Calculated properties

Crystal, Symmetry, Method, Result
Ni6 Si1 Te2, I4mm, r²SCAN, Te 5p orbital occupancy per atom 4.3; mean energy of the filled tellurium 5p states measured from the Fermi level -4.71 eV
B2 Ga2 K2 O7, P321, r²SCAN, B 2p orbital occupancy per atom 1.0; B 2p-band center vs. VBM (occupied states) -3.97 eV; O 2p orbital occupancy per atom 5.0; O 2p-band center vs. VBM (occupied states) -2.22 eV
Cl5 Cu1 K2 Mn1, Cmc21, r2SCAN+U+rVV10, K 3p orbital occupancy per atom 6.0; K 3p-band center vs. VBM (occupied states) -13.72 eV; Cu 3d orbital occupancy per atom 9.8; Cu 3d-band center vs. VBM (occupied states) -0.85 eV; Mn 3d orbital occupancy per atom 5.2; Mn 3d-band center vs. VBM (occupied states) -4.76 eV
Cd1 Co1 O7 P2, P1, r2SCAN+U, O 2p orbital occupancy per atom 5.1; O 2p-band center vs. VBM (occupied states) -3.66 eV
Al3 Rh1 Ti2, P63/mmc, r²SCAN, Ti 3d orbital occupancy per atom 2.8; mean energy of the filled titanium 3d states measured from the Fermi level -1.41 eV; Rh 4d orbital occupancy per atom 8.5; mean energy of the filled rhodium 4d states measured from the Fermi level -2.98 eV; Al 3p orbital occupancy per atom 2.4; mean energy of the filled aluminum 3p states measured from the Fermi level -3.39 eV
Br6 I1 Pa1, C2/m, r2SCAN+rVV10, Pa 6d orbital occupancy per atom 2.6; Pa 5f orbital occupancy per atom 1.6; Pa 5f-band center vs. VBM (occupied states) -1.19 eV; I 5p orbital occupancy per atom 4.8; I 5p-band center vs. VBM (occupied states) -1.07 eV; Br 4p orbital occupancy per atom 5.1
Fe1 Ga1 Ge1, Fddd, r²SCAN, Fe 3d orbital occupancy per atom 6.9; mean energy of the filled iron 3d states measured from the Fermi level -2.51 eV; Ga 4s orbital occupancy per atom 1.2; mean energy of the filled gallium 4s states measured from the Fermi level -6.34 eV; Ga 4p orbital occupancy per atom 2.1; mean energy of the filled gallium 4p states measured from the Fermi level -4.37 eV
C16H14N4O4, P21/c, r2SCAN+rVV10, N 2p orbital occupancy per atom 3.6; N 2p-band center vs. VBM (occupied states) -3.02 eV
Ag1 Bi1 La2, P4/mmm, r2SCAN+rVV10, La 5d orbital occupancy per atom 2.2; mean energy of the filled lanthanum 5d states measured from the Fermi level -1.97 eV; La 4f orbital occupancy per atom 0.2; mean energy of the filled lanthanum 4f states measured from the Fermi level -1.53 eV; Ag 4d orbital occupancy per atom 9.8; mean energy of the filled silver 4d states measured from the Fermi level -4.95 eV
Ba2 Bi5 Ge1, I4mm, r2SCAN+rVV10, Ba 5p orbital occupancy per atom 6.0; mean energy of the filled barium 5p states measured from the Fermi level -14.06 eV; Ge 4s orbital occupancy per atom 1.8; mean energy of the filled germanium 4s states measured from the Fermi level -7.71 eV; Ge 4p orbital occupancy per atom 2.6; mean energy of the filled germanium 4p states measured from the Fermi level -2.62 eV
Mg1 Te8 Zr4, C2/m, r2SCAN+rVV10, Zr 4d orbital occupancy per atom 3.0; mean energy of the filled zirconium 4d states measured from the Fermi level -2.98 eV; Te 5s orbital occupancy per atom 1.8; mean energy of the filled tellurium 5s states measured from the Fermi level -11.59 eV; Te 5p orbital occupancy per atom 4.5; mean energy of the filled tellurium 5p states measured from the Fermi level -3.20 eV
Cu1 Pt4 Sn3 Sr2, P-4m2, r²SCAN, Sn 5p orbital occupancy per atom 3.0; mean energy of the filled tin 5p states measured from the Fermi level -3.38 eV
F8 Ga2 Sn1, P-3m1, r²SCAN, Sn 5p orbital occupancy per atom 0.6; Sn 5p-band center vs. VBM (occupied states) -4.78 eV; F 2p orbital occupancy per atom 5.6; F 2p-band center vs. VBM (occupied states) -3.62 eV
Ca1 Pd9 Zr2, P4/mmm, r²SCAN, Zr 4d orbital occupancy per atom 2.8; mean energy of the filled zirconium 4d states measured from the Fermi level -3.13 eV; Pd 4d orbital occupancy per atom 9.4; mean energy of the filled palladium 4d states measured from the Fermi level -2.84 eV
Pd2 Se3 V1, P21/m, r2SCAN+rVV10, Pd 4d orbital occupancy per atom 9.1; mean energy of the filled palladium 4d states measured from the Fermi level -3.12 eV; V 3d orbital occupancy per atom 3.8; mean energy of the filled vanadium 3d states measured from the Fermi level -2.25 eV; Se 4p orbital occupancy per atom 4.3; mean energy of the filled selenium 4p states measured from the Fermi level -3.73 eV
Ba1 O6 Pt1 Rh1, P312, r²SCAN, Ba 5p orbital occupancy per atom 5.9; Ba 5p-band center vs. VBM (occupied states) -11.18 eV; Pt 5d orbital occupancy per atom 7.3; Pt 5d-band center vs. VBM (occupied states) -4.57 eV; Rh 4d orbital occupancy per atom 6.7; Rh 4d-band center vs. VBM (occupied states) -4.32 eV
Ir1 Ni1 Ta2, P4/mmm, r²SCAN, Ta 5d orbital occupancy per atom 4.0; mean energy of the filled tantalum 5d states measured from the Fermi level -2.77 eV; Ni 3d orbital occupancy per atom 8.8; mean energy of the filled nickel 3d states measured from the Fermi level -2.16 eV; Ir 5d orbital occupancy per atom 7.9; mean energy of the filled iridium 5d states measured from the Fermi level -3.64 eV
Al2 Cu4 Sc1 Ti1, I41/amd, r²SCAN, Al 3p orbital occupancy per atom 2.9; mean energy of the filled aluminum 3p states measured from the Fermi level -3.32 eV
alpha-Na2PtO3, -, r²SCAN, Pt 5d orbital occupancy per atom 7.7; Pt 5d-band center vs. VBM (occupied states) -3.66 eV; O 2p orbital occupancy per atom 5.0; O 2p-band center vs. VBM (occupied states) -3.33 eV
In1 O6 Pd3, Cmmm, r²SCAN, O 2p orbital occupancy per atom 4.8; mean energy of the filled oxygen 2p states measured from the Fermi level -4.91 eV
Al1 Bi3 S6, Cmc21, r2SCAN+rVV10, Bi 6s orbital occupancy per atom 2.0; Bi 6s-band center vs. VBM (occupied states) -9.70 eV; Bi 6p orbital occupancy per atom 2.1; Al 3p orbital occupancy per atom 1.7; S 3p orbital occupancy per atom 4.7; S 3p-band center vs. VBM (occupied states) -2.10 eV
Co1 Dy1 In5, P4/mmm, r²SCAN, Dy 5d orbital occupancy per atom 2.5; mean energy of the filled dysprosium 5d states measured from the Fermi level -2.50 eV; Co 3d orbital occupancy per atom 8.0; mean energy of the filled cobalt 3d states measured from the Fermi level -1.36 eV; In 5s orbital occupancy per atom 1.1; mean energy of the filled indium 5s states measured from the Fermi level -5.90 eV
Ag1 Ca1 Sc1 Se3, Cmcm, r²SCAN, Ag 4d orbital occupancy per atom 9.7; Ag 4d-band center vs. VBM (occupied states) -4.39 eV; Sc 3d orbital occupancy per atom 1.6; Se 4p orbital occupancy per atom 5.0; Se 4p-band center vs. VBM (occupied states) -2.67 eV
Ca2 Ge4 Mn1 Ni3, P-4m2, r²SCAN, Mn 3d orbital occupancy per atom 5.6; mean energy of the filled manganese 3d states measured from the Fermi level -2.96 eV; Ni 3d orbital occupancy per atom 8.9; mean energy of the filled nickel 3d states measured from the Fermi level -2.02 eV; Ge 4s orbital occupancy per atom 1.5; mean energy of the filled germanium 4s states measured from the Fermi level -8.86 eV
Ba2 Ga3 Ni4 Sn1, P-4m2, r²SCAN, Ga 4p orbital occupancy per atom 2.5; mean energy of the filled gallium 4p states measured from the Fermi level -2.44 eV; Sn 5s orbital occupancy per atom 1.5; mean energy of the filled tin 5s states measured from the Fermi level -7.43 eV; Sn 5p orbital occupancy per atom 3.0; mean energy of the filled tin 5p states measured from the Fermi level -2.94 eV
Ni2PdCu6, P-6m2, r²SCAN, Ni 3d orbital occupancy per atom 8.9; mean energy of the filled nickel 3d states measured from the Fermi level -1.65 eV; Pd 4d orbital occupancy per atom 9.3; mean energy of the filled palladium 4d states measured from the Fermi level -3.28 eV; Cu 3d orbital occupancy per atom 9.8; mean energy of the filled copper 3d states measured from the Fermi level -2.82 eV
Rh2 Sb1 Sn1, P21/m, r²SCAN, Sb 5s orbital occupancy per atom 1.6; mean energy of the filled antimony 5s states measured from the Fermi level -10.14 eV; Sb 5p orbital occupancy per atom 3.1; mean energy of the filled antimony 5p states measured from the Fermi level -4.11 eV
Fe2 Pu1 Si2, C2/m, r²SCAN, Si 3p orbital occupancy per atom 2.9; mean energy of the filled silicon 3p states measured from the Fermi level -3.26 eV
CaSi2B2O8, Pnma, r²SCAN, Si 3p orbital occupancy per atom 0.9; Si 3p-band center vs. VBM (occupied states) -4.90 eV; B 2p orbital occupancy per atom 1.0; B 2p-band center vs. VBM (occupied states) -5.54 eV; O 2p orbital occupancy per atom 5.1; O 2p-band center vs. VBM (occupied states) -2.99 eV
Al5 La1 Pt1, P4/mmm, r²SCAN, La 5d orbital occupancy per atom 2.9; mean energy of the filled lanthanum 5d states measured from the Fermi level -2.70 eV; La 4f orbital occupancy per atom 0.2; mean energy of the filled lanthanum 4f states measured from the Fermi level -1.44 eV; Pt 5d orbital occupancy per atom 9.0; mean energy of the filled platinum 5d states measured from the Fermi level -4.94 eV
Ag1 Cu1 O2, C2/m, r²SCAN, Ag 4d orbital occupancy per atom 9.7; mean energy of the filled silver 4d states measured from the Fermi level -3.18 eV; Cu 3d orbital occupancy per atom 9.1; mean energy of the filled copper 3d states measured from the Fermi level -3.52 eV; O 2p orbital occupancy per atom 5.0; mean energy of the filled oxygen 2p states measured from the Fermi level -4.14 eV
C12H6N4O2Zn, Pc, r2SCAN+rVV10, Zn 3d orbital occupancy per atom 9.9; Zn 3d-band center vs. VBM (occupied states) -5.62 eV; C 2p orbital occupancy per atom 2.6; C 2p-band center vs. VBM (occupied states) -5.16 eV; O 2p orbital occupancy per atom 4.8; O 2p-band center vs. VBM (occupied states) -4.29 eV